Calculated properties

Crystal	System	Functional	Remark	Equilibrium charge state for E<sub>F</sub> = E<sub>VBM</sub> of a-In<sub>2</sub>O<sub>3</sub> [e]	Stable charge state with the Fermi level at the conduction band minimum of a-In<sub>2</sub>O<sub>3</sub> [e]
V_O + N near the interface of a-HfO<sub>2</sub> on a-In<sub>2</sub>O<sub>3</sub>	1.3 Å into the a-In<sub>2</sub>O<sub>3</sub> from interface 1	TASK	one site in one model; shallow levels aren't counted; includes a wider rearrangement of the stack	4	-1